{"compound": "Ir (iridium)", "space_group": "Fm-3m", "system": "held under 4 GPa hydrostatic compression", "method": "RPBE", "unit cell dimension a [Å]": 3.870}
{"compound": "fluorite-type nickel disilicide", "system": "Ag-for-Ni substitution", "method": "DFT-r2SCAN", "remark": "not checked against measurements", "diagonal component of the isotropic elastic dipole tensor, P11 = P22 = P33 (positive for lattice expansion) [eV]": 15.7}
{"compound": "Mo3Si (trimolybdenum silicide)", "space_group": "Pm-3n", "system": "migration of the O interstitial", "method": "r2SCAN+rVV10 + harmonic transition-state theory on rescaled r2SCAN geometries and vibrations", "remark": "not checked against measurements", "log10 diffusivity (m²/s, T = 100 °C)": -18.2, "log10 diffusivity (m²/s, T = 400 °C)": -13.0, "log10 diffusivity (m²/s, T = 800 °C)": -10.6, "Arrhenius activation energy Ea of diffusion at 400 °C [eV]": 0.85, "base-10 logarithm of the Arrhenius prefactor for diffusion in m²/s at 400 °C": -6.6}
{"compound": "amorphous WO3 surface bearing 4.1 OH groups per square nanometer, a model of the native oxide on W metal", "system": "reaction O-H* + Ru(EtCp)2 → O-Ru(EtCp)* + EtCpH (Ru(EtCp)2 = bis(ethylcyclopentadienyl)ruthenium), supercell area of 1.46 nm²", "method": "rev-vdW-DF2//r2SCAN+rVV10", "remark": "r2SCAN+rVV10 missed its lab check on barriers; a lower path may exist; one patch of a glass that a learned potential made", "transition-state energy relative to the adsorbed state [eV]": 0.97, "apparent activation energy relative to the separated reactants [eV]": 0.00}
{"compound": "2×1-reconstructed (100) face of germanium with each row consisting of identically oriented OH–Ge–Ge–H dimers", "system": "band of the Hf-N stretch of N bonded to two C and Hf (mixed with the rock of CH3 bonded to C; rock of CH3 bonded to N; the highest in wavenumber of 3 such; one mode per cell) at the reacting site after the step O-H* + Hf(NEtMe)4 → O-Hf(NEtMe)3* + HNEtMe, simulation cell of 1.3 nm²", "method": "rev-vdW-DF2", "remark": "the product may have lower forms", "mean bond length ⟨r⟩ of the stretching bonds [Å]": 2.022}
{"compound": "gas-phase reaction Se(OiPr)2 → Se(OiPr) + OiPr", "method": "PBE0-D3(BJ)", "Se-O internuclear distance to the outgoing ligand in the undissociated reactant [Å]": 1.777, "overall Wiberg-Mayer bond order between the leaving ligand and the rest of the complex": 0.88, "relaxed force constant of the breaking bond [N/m]": 349, "Bader charge of the leaving ligand in the reactant [e]": -0.48, "non-ZPE-corrected dissociation energy to fragments in their unrelaxed geometries [kJ/mol]": 253}
{"compound": "rutile SnO2", "space_group": "P42/mnm", "system": "vacancy of Sn, charge -3, spin 1/2, about C1 symmetry, nucleus: Sn with 6 O at 1.94 to 2.10 Å, 4.74 Å from the atom with the most spin", "method": "DD-PBE0 on HSE06 geometries", "local spin population from Voronoi analysis [electrons]": 0.000}
{"compound": "isolated Rh adatom at an Ru-alloyed B-type step edge on Rh(111) (Ru in alternate edge sites)", "method": "DFT-PBEsol", "remark": "the added element's arrangement is assumed", "energy at the lower step edge relative to the terrace [eV]": -1.161}
{"compound": "perovskite SrTiO3 with 2 Al for Ti and 1 O vacancy in 4 formula units", "system": "lowest arrangement found, stress-free, space group P4/mmm, pseudocubic axes a ≤ b ≤ c", "method": "DFT (LDA)", "remark": "not checked against measurements", "unit-cell dimension a [Å]": 3.776, "unit-cell edge length b [Å]": 3.776, "unit-cell dimension c [Å]": 3.852, "cell volume per formula unit [Å³]": 54.90, "mean angle subtended at a shared anion by adjacent octahedral cations [degrees]": 171.7}
{"compound": "SrAu3Ge", "space_group": "P4/nmm", "system": "r2SCAN lattice parameters and atomic positions", "method": "DFT-PBEsol", "average Fermi velocity [×10⁵ m/s]": 7.78}
{"compound": "single gas-phase pair of neutral Ca and Xe atoms", "system": "zero of energy at infinitely separated atoms, lowest electronic state obtained", "method": "scalar-relativistic PBE0", "remark": "not checked against measurements", "interaction potential at an internuclear distance of 2 Å [eV]": 7.699, "interaction potential at an internuclear distance of 2.2 Å [eV]": 4.167, "interaction potential at an internuclear distance of 2.4 Å [eV]": 2.309, "interaction potential at an internuclear distance of 2.6 Å [eV]": 1.335, "interaction potential at an internuclear distance of 2.8 Å [eV]": 0.813, "interaction potential at an internuclear distance of 3 Å [eV]": 0.518}
{"compound": "reaction of In(CH3)3 with CH3OH to form In(CH3O)(CH3)2 and CH4 in the gas phase", "method": "r2SCAN-D4//ωB97X-D3(BJ)", "remark": "the same calculation in ωB97M-V missed its lab check on activation energies", "298 K activation enthalpy for the singlet channel measured from the separated-reactant asymptote [kJ/mol]": 11.0}
{"compound": "CO2(ads) on IrAl(110) with Al/Ir termination", "method": "detailed balance with unit sticking on rev-vdW-DF2", "remark": "this method missed its lab check on binding energies", "log10 k_des (s⁻¹) at 200 °C": 11.7, "log10 k_des (s⁻¹) at 300 °C": 12.6, "log10 k_des (s⁻¹) at 400 °C": 13.2}
{"compound": "aqueous cleavage of the Si-Si bond of SiH2-SiH2 in the ring SiH2(SiH2)3 (a cluster model of amorphous silicon) by F⁻", "system": "3 additional explicit water molecules, 1 M etchant, associative mechanism", "method": "r2SCAN-D4/SMD//B3LYP-D4", "remark": "this method missed its lab check", "Gibbs free energy barrier at 25 °C (largest rise from the reactants or any preceding minimum) [kJ/mol]": 48.0, "lg(k/s⁻¹) per bond from Eyring theory at 25 °C and c(etchant) = 1 mol/L": 4.4}
{"compound": "amorphous indium gallium zinc oxide with an atomic ratio of In:Ga:Zn = 2:1:1", "system": "In atom (neighbours O at 2.06, 2.11, 2.12 and 2.24 Å; H at 1.81 Å; nearest metal Ga at 3.04 Å; 1.81 Å from the defect) at an O vacancy holding two H (charge +2; as one H on metal and a hydroxyl; the missing O was bonded to 3 In; nearest metals In at 1.9 Å, In at 2.1 Å, In at 2.3 Å, In at 3.1 Å and Ga at 3.3 Å)", "method": "HSE06 on r2SCAN geometries", "remark": "such values missed their lab check, which had only other elements; a learned potential made the glass", "¹¹⁵In nuclear quadrupole coupling constant (C_Q) [MHz]": 382, "asymmetry ηQ of the quadrupole coupling tensor": 0.45}
{"compound": "a-InGaZnO4 model prepared by cooling at 270 K/ps", "system": "O atom (bonded to 2 In and 2 Zn; 3.83 Å from the defect) at an O vacancy holding one H (charge +1; as H on metal; the missing O was bonded to 1 In, 1 Ga and 2 Zn; nearest metals Zn at 1.6 Å, In at 2.2 Å, Zn at 2.6 Å, Ga at 3.1 Å and In at 3.4 Å)", "method": "HSE06 on r2SCAN geometries", "remark": "such values missed their lab check; a learned potential made the glass; includes a lasting rearrangement of the glass; the sign means little, as η is near 1", "C_Q(¹⁷O) [MHz]": -3.02}
{"compound": "the gas-phase reaction V(NMe2)4 → V(NMe2)3 + NMe2", "method": "ωB97M(2)//PBE0-D3(BJ)", "remark": "not checked against measurements", "ΔH_diss(298 K) of the bond [kJ/mol]": 318.4}
{"compound": "reaction SiCl2SiCl3* → SiCl3* + SiCl2* on Si-terminated tetragonal MoSi2(112) precovered with 7.3 N per nm²", "system": "A = 1.24 nm²", "method": "RPBE//rev-vdW-DF2", "remark": "not checked against measurements; the surface itself rearranges; the layer rearranges into a lower form than its reference; the layer has a lower arrangement that the search missed; may include a further rebuilding of the surface", "reaction energy relative to isolated adsorbed species, without coadsorbate interactions [eV]": 0.05}
{"compound": "TiSi (titanium monosilicide)", "space_group": "Pnma", "system": "(210)-oriented surface, outer planes as cut: Si2/Si2/Ti2/Ti2 at depths of 0.0/1.6/1.8/2.3 Å, axes: 6.5 × 3.6 × 5.0 Å", "method": "r2SCAN+rVV10//rev-vdW-DF2", "remark": "not checked against measurements", "surface formation energy (at mid-range chemical potentials) [J m-2]": 2.38}
{"compound": "2H-molybdenum(IV) selenide", "space_group": "P6_3/mmc", "system": "Ta-for-Mo substitution", "method": "DFT-HSE06", "remark": "this method missed its lab check", "maximum stable charge state [e]": 0.00, "lowest value of q among the stable charge states [e]": -1}
{"compound": "monoclinic zirconium(IV) oxide", "system": "complex formed by a F-for-O substitution and an O monovacancy, charge 0, spin 1/2, on the O site with 4 Zr at a mean 2.21 Å and the O site with 3 Zr at a mean 2.09 Å, about C1 symmetry, nucleus: F with 3 Zr at 2.14 to 2.27 Å, part of the defect, 2.23 Å from the atom with the most spin", "method": "DFT-HSE06", "remark": "in a test radical the isotropic part was over 25% off the all-electron value", "smallest-magnitude ¹⁹F HFC tensor principal component [MHz]": -4.26, "intermediate-magnitude principal value of the ¹⁹F hyperfine tensor [MHz]": -5.02, "largest-magnitude principal value of the ¹⁹F hyperfine tensor [MHz]": 55.0, "core-polarisation correction to a_iso(¹⁹F) [MHz]": -10.9}
{"compound": "isolated slab with 8 metal-atom layers built from bulk ferroelectric Pca21 Hf0.5Zr0.5O2 in the (011) orientation", "system": "polar c axis, alternating Hf and Zr planes, 1×2 supercell, 1 OH⁻ adsorbed on the positive surface and 1 H⁺ on the negative surface per 75 Å² cell", "method": "one-shot HSE06 on r2SCAN+rVV10 orbitals and geometries", "remark": "not checked against measurements; includes the effect of the field from its faces' net charge; rough, as the bare film leaves this phase", "energy of reaction of the pristine film with H2O, per charge pair formed on its faces (negative if exothermic) [eV]": 0.610}
{"compound": "hydrogen-passivated Si(100)-2×1 surface with a single H on every dimer atom", "system": "N atom (in C3CoNO4; bonded to O and Co, and to Si of the surface) of reacted Co(CO)3(NO) (inserted into a surface Si-Si bond), surface concentration Γ = 0.85 nm⁻²", "method": "PBEsol ΔSCF on r2SCAN+rVV10 geometries", "remark": "its lab check passed, but had no case like this; other products may be lower; less sure, as electrons probably drifted into a level that the hole pulls down", "nitrogen 1s ionisation energy referred to the adsorbate-free surface's vacuum level after calibration against a single measured line [eV]": 403.51}
{"compound": "Ru (elemental ruthenium)", "space_group": "Fm-3m", "system": "In substituting for Ru at an intrinsic stacking fault (ISF) on (111)", "method": "RPBE on rescaled r2SCAN geometries (VASP)", "remark": "not checked against measurements; the reference site may not be converged", "segregation energy at the site closest to the fault plane (negative = bound) [eV]": 0.731, "minimum segregation energy among sites near the fault, negative if attractive [eV]": -0.085}
{"compound": "Pd(111) substrate with a pseudomorphic Co coating", "system": "3 atomic layers", "method": "r2SCAN+rVV10", "remark": "the slab's magnetism may be an artefact", "electron work function [eV]": 4.39, "d_min between first-ML atoms and substrate Pd [Å]": 2.59, "Bader charge per atom in the first layer [e]": 0.20, "unsigned Hirshfeld spin moment per atom in the outermost layer [Bohr magnetons]": 2.00, "top-layer d-band center, εd − EF [eV]": -1.76}
{"compound": "reaction Al(N(CH3)2)(Me-amd)* → Al(N(CH3)2)* + Me-amd* on Al-terminated θ-CuAl2(001)", "system": "Me-amd: N,N'-dimethylacetamidinate", "method": "harmonic transition-state theory on rev-vdW-DF2", "remark": "this method missed its lab check on barriers", "log10(k1/s⁻¹), forward step, T = 200 °C": 5.9, "log10(k1/s⁻¹), forward step, T = 300 °C": 7.3, "log10(k1/s⁻¹), forward step, T = 400 °C": 8.2, "base-10 logarithm of the per-site reverse rate constant in s⁻¹ at 300 °C and unit coverages": 5.3}
{"compound": "gas-phase dissociative ionization e⁻ + Zn(NHtBu) → Zn⁺ + NHtBu + 2 e⁻", "method": "ωB97M-V//ωB97X-D3(BJ)", "remark": "not checked against measurements", "thermodynamic threshold energy at 0 K [eV]": 10.16}
{"compound": "O_i in a-In-Zn-O (In:Zn = 5:1)", "system": "at a site where it rests at charge 0 as a peroxide ion, with O bonded to Zn at 1.98 Å, Zn at 2.05 Å, In at 2.22 Å, and O bonded to Zn at 2.01 Å, In at 2.42 Å, In at 2.44 Å, Fermi level at the conduction band minimum, against ½O2", "method": "HSE06 (relaxed in HSE06)", "remark": "a learned potential made the glass; not checked against measurements, and a related check on crystals missed; one site in one model; includes a lasting rearrangement of the glass", "energy of formation for charge state -2 [eV]": -0.26}
{"compound": "bare Si(001)-2×1 surface", "system": "reaction SbH3(g) → SbH2* + H* (dissociative adsorption; SbH2 goes to the Si atom and H to the Ge atom) at the two atoms of one dimer (bare Si and bare Ge), surface supercell of 2.36 nm²", "method": "rev-vdW-DF2//r2SCAN+rVV10", "remark": "not checked against measurements", "precursor-state adsorption energy before reaction (negative = bound) [eV]": -0.85, "ΔE_rxn from the separated reactants to the product [eV]": -1.94}
{"compound": "reaction GaClBr2(g) → GaBr2(g) + Cl(g)", "method": "PBE0-D3(BJ)//ωB97X-D3(BJ)", "remark": "not checked against measurements", "bond dissociation energy (BDE) at 0 K [eV]": 3.98}
{"compound": "electron-induced cleavage of a free Si(SiH3)F3 molecule into neutral SiF3, the SiH3⁺ fragment ion and 2 outgoing electrons", "method": "B2GP-PLYP-D3(BJ)//ωB97X-D3(BJ)", "remark": "not checked against measurements", "thermodynamic threshold energy at 0 K [eV]": 11.51}
{"compound": "β-Si3N4(0001) with 6.0 OH and 6.0 NH per nm², carrying the product of O-H* + Ru(tmm)(CO)3 → O-Ru(CO)3(tmm·H)*", "system": "reaction Ru(CO)3(tmm·H)* + H2 → RuH(CO)3* + tmm·H2, 1.50 nm² cell, gas at 10 Pa", "method": "transition-state theory on r2SCAN+rVV10", "remark": "not checked against measurements; the slab has a lower form; with estimated vibrations", "base-10 logarithm of the per-site net rate in s⁻¹ at 150 °C, assuming no competing reactions": -10.8, "base-10 logarithm of the per-site net rate in s⁻¹ at 250 °C, assuming no competing reactions": -8.2, "base-10 logarithm of the per-site net rate in s⁻¹ at 350 °C, assuming no competing reactions": -6.4, "base-10 logarithm of the per-site net rate in s⁻¹ at 450 °C, assuming no competing reactions": -5.1}